Simulation summary

| formula | symmetry | method | remark | result | experiment |
|---|---|---|---|---|---|
| TiAl | Cm | DFT-PBEsol | - | ΔH<sub>f</sub> -0.31 eV atom⁻¹ | TiAl (L10 (γ), P4/mmm): formation enthalpy -75.3 kJ/mol (298 K) |
| intermetallic ScZrRuCu | Imm2 | N12 | - | average DOS within approximately ±0.4 eV of the Fermi level 0.692 states/eV per atom | - |
| intermetallic BaCuInSn<sub>2</sub> | Imm2 | GAM | - | ΔH<sub>f</sub> -0.15 eV atom⁻¹ | - |
| intermetallic ScHf<sub>3</sub>Zr | Cm | rev-vdW-DF2 | - | volume per atom 22.5 Å³ per atom | - |
| Cu<sub>2</sub>HgSnSeSTe<sub>2</sub> | P1 | DFT-PBEsol | - | average DOS within approximately ±0.4 eV of the Fermi level 0.148 states/eV per atom; shear modulus (VRH average) 20.74 GPa; aggregate Young's modulus Y (VRH) 55.65 GPa; highest Γ-point phonon frequency of the simulation cell 293.6 cm^-1; mixing energy relative to Cu<sub>2</sub>HgSnSe<sub>2</sub>Te<sub>2</sub> and Cu<sub>2</sub>HgSnS<sub>2</sub>Te<sub>2</sub> in the C2 structure 0.349 meV atom⁻¹; Voigt-Reuss-Hill Poisson ratio ν<sub>VRH</sub> 0.342 | - |
| YScGeO<sub>5</sub> | C2/c | DFT-r2SCAN | - | electron effective mass 0.47 mₑ | - |
| Rb2AuF | Cmcm | DFT-PBEsol | without LO-TO splitting | maximum zone-center phonon frequency (no LO-TO splitting) 234 cm^-1 | - |
| Rb<sub>2</sub>MnCl<sub>5</sub>Br | I4mm | PBEsol+SOC | - | magnetization M 0.33 Bohr magnetons per atom | - |